[DFT-r2SCAN] Fe₁₅Co in #221: density = 8.00 g/cm³, energy above competing phases = 3 meV/atom, cohesive energy = 4.70 eV/atom, states at Fermi level = 0.70 per eV per atom
[DFT-r2SCAN] MgInGaO4 in Imma: density = 5.74 g/cm³, energy above competing phases = 41 meV/atom, cohesive energy = 4.86 eV/atom
[r²SCAN+rVV10] SnGeTe₂ in #166: density = 6.41 g/cm³, energy above competing phases = 36 meV/atom, cohesive energy = 3.27 eV/atom
[r²SCAN+rVV10] Sr(OH)2 in Pnma: density = 3.55 g/cm³, energy above competing phases = -55 meV/atom, cohesive energy = 4.48 eV/atom
[r²SCAN+rVV10] Dy₂CuGe₄O₁₂ in #2: density = 5.87 g/cm³, energy above competing phases = 54 meV/atom
[DFT-r2SCAN] CuAgAu₂ in #123: density = 14.72 g/cm³, energy above competing phases = -2 meV/atom, cohesive energy = 3.47 eV/atom, states at Fermi level = 0.27 per eV per atom
[DFT-r2SCAN] ScInTe₃ in #160: density = 5.29 g/cm³, energy above competing phases = 11 meV/atom, cohesive energy = 3.59 eV/atom
[r²SCAN+rVV10] BiSbTe₃ in #160: density = 6.98 g/cm³, energy above competing phases = 2 meV/atom, cohesive energy = 2.77 eV/atom
[DFT-r2SCAN] Li₂SnF₆ in #162: density = 4.28 g/cm³, energy above competing phases = -68 meV/atom, cohesive energy = 4.29 eV/atom
[r²SCAN+rVV10] La₃PbBiBr₂ in #156, nonmagnetic calculation: density = 6.09 g/cm³, cohesive energy = 4.50 eV/atom
[DFT-r2SCAN] FeNiPt₂ in #123: density = 15.50 g/cm³, energy above competing phases = -25 meV/atom, cohesive energy = 5.46 eV/atom, states at Fermi level = 0.54 per eV per atom; vs measured: density 15.39 g/cm³ (ferronickelplatinum, calculated from X-ray cell)
[revTPSS] B2 ScPt in Pm-3m: density = 11.42 g/cm³, states at Fermi level = 0.61 per eV per atom
[DFT-r2SCAN] Co3ZnC in Pm-3m: density = 8.19 g/cm³, energy above competing phases = 131 meV/atom, cohesive energy = 4.55 eV/atom, states at Fermi level = 0.57 per eV per atom
[r²SCAN+U] Cu11O2(AsO4)6 in P-1: density = 5.31 g/cm³, energy above competing phases = 24 meV/atom
[DFT-r2SCAN] BeSiAsP in #24: density = 3.34 g/cm³, energy above competing phases = 8 meV/atom, cohesive energy = 4.05 eV/atom
[DFT-r2SCAN] ZrPt₈ in #139: density = 19.39 g/cm³, energy above competing phases = -35 meV/atom, cohesive energy = 6.23 eV/atom, states at Fermi level = 0.93 per eV per atom
[r²SCAN+rVV10] CdSiP₂ in #122: density = 3.99 g/cm³, energy above competing phases = -121 meV/atom, cohesive energy = 3.59 eV/atom; vs measured: density 3.998 g/cm³ (X-ray)
[r²SCAN+U] MgZnNiMnTi₄O₁₂ in #1: density = 4.68 g/cm³, energy above competing phases = 12 meV/atom
[r²SCAN+U] Fe₄Ta₂O₉ in #9: density = 7.15 g/cm³, energy above competing phases = 3 meV/atom
[r²SCAN+U] perovskite YbMnO₃: density = 8.37 g/cm³, energy above competing phases = 25 meV/atom, states at Fermi level = 0.65 per eV per atom
[DFT-r2SCAN] Ti3Al in P63/mmc: density = 4.28 g/cm³, energy above competing phases = -41 meV/atom, cohesive energy = 4.71 eV/atom, states at Fermi level = 0.53 per eV per atom; vs measured: density 4.2 g/cm³
[DFT-r2SCAN] MnGeO₃ perovskite: density = 6.05 g/cm³, energy above competing phases = 76 meV/atom, cohesive energy = 4.94 eV/atom; vs measured: MnGeO3 (orthopyroxene (enstatite type), Pbca): density 4.777 g/cm³ (X-ray lattice constants)
[r²SCAN+U] sigma-Ni2P2O7 in P21/c: density = 4.23 g/cm³, energy above competing phases = -12 meV/atom; vs measured: Ni2P2O7 (β, C2/m): density 4.1698 g/cm³ (single crystal, 853 K, X-ray density, high-temperature Weissenberg X-ray)
[r²SCAN+rVV10] TeF₄ in #19: density = 4.78 g/cm³, energy above competing phases = -196 meV/atom, cohesive energy = 3.48 eV/atom; vs measured: density 4.22 g/cm³ (orthorhombic, single crystal, pycnometry)
[DFT-HSE06] ErInO3 in P63cm: density = 8.02 g/cm³, energy above competing phases = 11 meV/atom
[r²SCAN+rVV10] InBi in #225: density = 8.94 g/cm³, energy above competing phases = 60 meV/atom, cohesive energy = 2.58 eV/atom, states at Fermi level = 0.61 per eV per atom
[DFT-r2SCAN] Ca₃Ni₇B₂ in #194: density = 5.79 g/cm³, energy above competing phases = 8 meV/atom, cohesive energy = 4.58 eV/atom, states at Fermi level = 0.31 per eV per atom
[DFT-r2SCAN] CaZnSi in #194: density = 3.51 g/cm³, cohesive energy = 3.27 eV/atom, states at Fermi level = 0.136 per eV per atom
[DFT-r2SCAN] Mn₂Pd₃ in #65: density = 9.63 g/cm³, energy above competing phases = 13 meV/atom, cohesive energy = 4.24 eV/atom, states at Fermi level = 0.34 per eV per atom
[r²SCAN+U] hexagonal BaFeO₃: density = 6.24 g/cm³, energy above competing phases = 21 meV/atom, states at Fermi level = 0.21 per eV per atom; vs measured: BaFeO3 (perovskite type): density 6.303 g/cm³ (X-ray cell volume)
[DFT-PBEsol] Zr₃TiN₄ in #166: density = 7.01 g/cm³, energy above competing phases = 37 meV/atom, states at Fermi level = 0.34 per eV per atom
[DFT-r2SCAN] Co2PS3 in P21: density = 4.99 g/cm³, energy above competing phases = 36 meV/atom, cohesive energy = 4.12 eV/atom, states at Fermi level = 0.22 per eV per atom